| crystal | space group | system | functional | remark | result |
|---|---|---|---|---|---|
| SiH2Cl2* → SiHCl2* + H* on Co/Si-terminated CoSi(100) with 1.9 Cp/nm² preadsorbed | - | cell cross-section 1.56 nm^2 | harmonic transition-state theory on rev-vdW-DF2 | this method missed its lab check on clean surfaces' barriers | log10(kf/s⁻¹) at 200 °C 11.0; log10(kf/s⁻¹) at 300 °C 11.4; log10(kf/s⁻¹) at 400 °C 11.7; log10 kb (s⁻¹ per site, unit coverages) at 300 °C 10.6; log10 of the probability of reaction per impinging gas molecule at 300 °C, provided the layer does not block it 0.0 |
| tetragonal polymorph of HfO2 (P42/nmc) with 6.25% of its cation sites taken by Sc and 6.25% by P | - | fully relaxed, single Hf28Sc2P2O64 SQS | r²SCAN+rVV10 | this method missed its lab check; the tetragonal cell is distorted, and is tetragonal only on average; the cell is held, and may deform if free; linear only in small fields | orientationally averaged static dielectric constant, clamped cell 39.1; lowest principal static κ at fixed strain 25.7; median principal value of the static relative permittivity tensor, constant strain 32.5; largest principal static dielectric constant at fixed strain 59.2 |
| amorphous indium gallium zinc oxide with an atomic ratio of In:Ga:Zn = 3:1:2 | - | O atom (bonded to 3 In and 1 Zn; to 2 In and 1 Zn without the defect; 2.72 Å from the defect) at an O vacancy holding two H (charge +2; as one H on metal and a hydroxyl; the missing O was bonded to 4 In; nearest metals In at 2.1 Å, In at 2.3 Å, In at 2.3 Å, In at 2.6 Å and Ga at 3.5 Å) | LAK on r²SCAN geometries | such values missed their lab check; a learned potential made the glass | ¹⁷O NMR quadrupolar coupling parameter C_Q -2.01 MHz |
| Ni3Si | Pm-3m | Re migration by the vacancy mechanism, on Ni's site, paired with a vacancy of Ni | optB86b-vdW on r²SCAN geometries | not checked against measurements; activation energies built on it missed their lab check | 3D migration barrier 1.07 eV; highest transition-state energy among the impurity hops, referenced to the ground-state impurity–vacancy complex 1.02 eV |
| aqueous cleavage of the Si-H bond of Si(OSiH3)3-H (a cluster model of silicon's native oxide) by water (helped by ethylenediamine) | - | with 3 extra explicit water molecules and 1 M etchant, via an associative route | ωB97M-V/C-PCM//B3LYP-D4 | this method missed its lab check | free energy of the adduct intermediate relative to the isolated reactants at 25 °C 24.1 kJ mol⁻¹; ΔG(TS2) vs. separated reactants (Si-H breaks, 2 H transfers, 25 °C) 59.4 kJ mol⁻¹ |
| polar Pca2_1 HfO2(001) slab between the (110) faces of two molybdenum electrodes shorted together | - | 8 cation planes thick, bcc Mo strained to fit the film, abrupt single-domain model, polarization counted from cubic fluorite, with 1/2 O added and 1/2 H added for each outermost cation at its top interface, polarized toward the top interface | TASK on r²SCAN+rVV10 geometries | the same calculation in HSE06 missed its lab check | n-type SBH (polarization away from the interface) 2.32 eV; n-type SBH (polarization into the interface) 2.17 eV; depth of the valence-band maximum below the electrode Fermi level (P away from the interface) 3.51 eV; hole injection barrier at the electrode to which the polarization points 3.66 eV |
| Ti(0001) (clean surface) | - | C atom (in C2H5S; bonded to 3 H and C) of reacted EtSH (split into C2H5S (on Ti) and H (on Ti)), θ = 0.84 nm⁻² | r²SCAN ΔSCF on r²SCAN+rVV10 geometries | not checked against measurements; other products may be lower | core-level C 1s binding-energy shift (relative to C bonded to 3 H and C in gaseous EtSH, after adding the adsorbate-free surface's work function) -1.08 eV; initial-state part of the C 1s shift (relative to C bonded to 3 H and C in gaseous EtSH, after adding the adsorbate-free surface's work function) 0.88 eV; final-state (screening) part of the C 1s shift (relative to C bonded to 3 H and C in gaseous EtSH, after adding the adsorbate-free surface's work function) -1.96 eV |
| AlTi2C | P6_3/mmc | Pt hopping between interstitial positions | optB86b-vdW on r²SCAN geometries | not checked against measurements | migration barrier within the (001) plane 0.41 eV; upper bound on the migration barrier for three-dimensional diffusion 8.87 eV; solution energy at the highest saddle point, relative to bulk Pt -0.32 eV |
| the aqueous oxidation of the Ge-Ge bond of GeH(GeH3)(OH)-GeH3 (a cluster model of germanium) by peracetic acid with HF | - | 3 further explicit waters, etchant at 1 mol/L, its parts already together, multistep oxidation | PBE0-D3(BJ)/SMD//B3LYP-D4 | this method missed its lab check; B3LYP-D4 and ωB97M-V disagree, so the saddle may be misplaced; ωB97M-V's barriers for Ge and SiGe are far above those from measured etch rates | Δ‡G at 25 °C (greatest increase from the reactants or any preceding local minimum) 93.7 kJ mol⁻¹; base-10 logarithm of the per-bond Eyring rate in s⁻¹ at 25 °C and a pre-associated etchant concentration of 1 mol L⁻¹ -3.6 |
| otherwise H-terminated 3C-SiC(001)-(2×1) surface | - | reaction SiHCl(g) → SiHCl* (addition to dangling bonds; one Si atom bonds to the bare site) at a bare Si atom, Si-H at a neighbouring site, 1.52 nm² periodic surface cell | RPBE//r²SCAN+rVV10 | not checked against measurements | reaction energy relative to the separated reactants -1.57 eV |
| amorphous In-Ga-Zn oxide (In:Ga:Zn = 1:2:1) | - | Ga atom (with a share of the trapped electrons; neighbours O at 1.90, 1.98 and 2.07 Å; nearest metal Zn at 2.58 Å; 1.57 Å from the defect) at an O vacancy holding one H (charge -1; as H on metal; the missing O was bonded to 1 In, 1 Ga and 1 Zn; nearest metals Ga at 1.6 Å, Zn at 1.7 Å, In at 2.5 Å, Zn at 3.2 Å and Ga at 3.2 Å) | HSE06 ΔSCF on r²SCAN geometries | not checked against measurements; a learned potential made the glass; metals trap two of the electrons, and in HSE06 such forms are almost never as stable as charge +1; without the cell's charged background, about 0.2 eV higher per unit of positive charge | ΔEB(Ga 2p) with respect to the pristine-film Ga average -0.58 eV |
| non-crystalline In-Ga oxide of metal composition In:Ga = 1:5 | - | H atom (neighbours Ga at 1.58 Å (which has 4 O), Ga at 1.93 Å (4 O); nearest O at 2.26 and 2.34 Å) at interstitial H (charge -1; as H on metal; nearest metals Ga at 1.6 Å, Ga at 1.9 Å, Ga at 2.6 Å, Ga at 2.9 Å and Ga at 3.0 Å) | HSE06 on r²SCAN geometries | such values missed their lab check, which had only other elements; a learned potential made the glass; usually not the lowest form at this charge | ²H quadrupole coupling constant C_Q 0.069 MHz; η (EFG) 0.50 |